Ga5AlAs6 (space group No. 21) was studied in DFT (r2SCAN), where its E_form equals -0.49 eV/atom.